DFT results

crystal, space group, system, theory, remark, result
cubic K2ReBr6, -, biaxially strained by +2.4% in the (001) plane, DFT (PBE), not the ground state, "largest spin moment on one atom 2.352 μB; energy relative to the unstrained cell 1.544 meV/atom; mean in-plane stress, positive in tension 0.318 GPa"
Mn3Co9O16, No. 115, -, r2SCAN meta-GGA, -, largest spin moment on one atom 4.350 μB
Mn2SO4, No. 13, cell parameters taken from Zn2SO4, revPBE, -, largest spin moment on one atom 4.293 μB
Rb3CrF6, No. 139, -, DFT (PBE), -, largest spin moment on one atom 2.703 μB
Cu2CoSnS4, No. 42, biaxially strained by +1% in the (001) plane, SCAN, -, largest spin moment on one atom 2.208 μB
Gd2Ag5Al5, No. 47, -, PBE+U, -, largest spin moment on one atom 6.930 μB
Eu4Pd8Cu4C, No. 123, -, PBE+U, -, largest spin moment on one atom 6.720 μB
BaSrMn2O6, P-6m2, -, r2SCAN meta-GGA, not the ground state, largest spin moment on one atom 2.834 μB
Gd5Zn2Sn, No. 140, -, PBE+U, -, largest spin moment on one atom 7.080 μB
MgMnCl4, -, ultrathin sheet, PW91, -, largest spin moment on one atom 4.349 μB
VBr3, -, "ultrathin sheet, isotropic in-plane strain of +1.5%", DFT (PBEsol), -, largest spin moment on one atom 1.847 μB
Sr3MgCoO6, R-3c, spins alternating (0001) planes, r2SCAN meta-GGA, -, largest spin moment on one atom 0.851 μB